hydroxylated monoclinic HfO2(-111), with 2.3 terminal OH and 2.3 bridging OH per nm², surface Hf atom (bonded to 6 O, and to F of the adsorbate; 1.6 Å below the adsorbate-free surface's top heavy atom; one of 2 alike) beside intact adsorbed ClF3, coverage 0.76 per nm²
functional: r2SCAN ΔSCF on r2SCAN+rVV10 geometries
remark: its lab check passed, but had no case like this; partly dissociated, with a bond stretched by over 18%; at best metastable, as a reacted form is lower; less sure for a transition metal in a compound
Hf 4f7/2 BE shift from the substrate signal: 0.24 eV
initial-state contribution to the substrate-referenced hafnium 4f7/2 binding-energy shift: 0.05 eV
Hf 4f7/2 XPS shift due to final-state effects, measured from the substrate's own peak: 0.19 eV